We ran rev-vdW-DF2 on strontium nickelate (C2/c, #15) and found that its D_calc is 5.55 g/cm^3 and its energy above the lowest-energy combination of other phases is 43 meV per atom.
When the (130) surface of Cd2GaSbS2 (Cmc21) is calculated with r2SCAN+rVV10, the IP is 5.5 eV.
We ran HSE on SiTeS (P2₁/c, #14) and found that its electron complexity factor (HSE06) is 4.3, its HSE06 conduction-band effective mass in the light-mass direction is 0.47 m_e, its largest principal electron effective mass (HSE06) is 1.57 m_e, its smallest HSE06-calculated vertical energy difference between the electron band and the next band near the CB edge is 0.00 eV, its assured n-type complexity factor calculated with the HSE06 hybrid functional is 4.3 and its assured electron density-of-states effective mass (HSE06) is 1.90 m_e.
When Ga₁₁Cd₃Ag₃Te₂₀ (P1, #1) is calculated with HSE, the theoretical minimum vertical gap between the valence and conduction bands is 0.80 eV.
When Be₄Au₃Pd (R3, #146) is calculated with isotropic Eliashberg theory in PBEsol, the superconducting Tc within the isotropic approximation to Eliashberg theory is 1.4 K.
When tricalcium tungstate (Pc, #7) (temperature: 300) is calculated with HSE, the BTE-calculated κ_latt in the direction of easiest heat flow at 300 K (DFT-HSE06) is 2.56 W m-1 K-1, the isotropic average of κl at 300 K in the absence of isotopic disorder (HSE06 Boltzmann transport calculation) is 2.28 W m-1 K-1, the 4ph share of the total scattering rate of heat-carrying phonons at 300 K (HSE06 phonon BTE) is 7.3 %, the phonon MFP at 50% of cumulative κL at 300 K from the HSE06 Boltzmann transport equation is 21.3 nm, the lattice thermal conductivity κa at 300 K (Boltzmann transport, HSE06 hybrid functional) is 2.56 W m-1 K-1 and the lattice thermal conductivity along the b axis at 300 K from the Boltzmann transport equation with HSE06 is 2.08 W m-1 K-1.
We ran r²SCAN on the (310) surface of Tl2GaAlTe4 (I-42m) and found that its γ_surf is 0.2 J/m².
When the (001) facet of Sc₂SiS (I4₁/amd, #141) is calculated with r²SCAN, the work function is 4.2 eV.
When Ta₂OF₄ (Im3̄m, #229) is calculated with r²SCAN, the elastic shear modulus is 43 GPa and the elastic modulus is 115 GPa.
When CaY2S3 (P-3m1) is calculated with r²SCAN, the D_calc is 4.01 g/cm^3, the energy above the lowest-energy combination of other phases is -3 meV per atom, the cohesive energy of the solid is 5.53 eV per atom and the total density of states (TDOS) at EF is 0.30 per eV per atom.
When TiGeWO₆ (P1, #1) is calculated with r2SCANh, the net spin moment is 0.0 Bohr magnetons per atom.
When Sc₂La₃P₃O₆N₆ (Ia3̄, #206) (temperature: 300) is calculated with Boltzmann equation in PET-MAD, on a structure that the potential relaxed and DFT didn't, the MLIP-BTE ⟨κ_lat⟩ at 300 K is 4.98 W m-1 K-1, the phonon thermal conductivity in the direction of highest conductivity at 300 K from Boltzmann transport calculations with an ML potential is 4.98 W m-1 K-1, the lattice thermal conductivity along the least conductive direction at 300 K (BTE, machine-learned potential) is 4.98 W m-1 K-1, the κL anisotropy (max/min) at 300 K from the phonon BTE with an ML potential is 1.00, the direction-averaged LTC in the isotopically pure limit at 300 K (MLP-based phonon BTE) is 4.98 W m-1 K-1 and the mean relative phonon linewidth at 300 K (BTE, machine-learning potential) is 1.15 %.